{"formula": "TiFe6Ge4Si2", "sg": "P6/mmm", "xc": "PET-OMat-S (machine-learned potential)", "V/N [Å^3/atom]": 13}
{"formula": "MgIn2Se4", "sg": "I-4", "xc": "DFT (LDA)", "V/N [Å^3/atom]": 27}
{"formula": "Hg3Zn3S4Se2", "sg": "P3m1", "case": "+0.75% uniaxial strain along [11-20]", "xc": "DFT-HSE06", "V/N [Å^3/atom]": 24}
{"formula": "La2Ti2HfZrPt4", "sg": "C222", "xc": "rev-vdW-DF2", "V/N [Å^3/atom]": 22}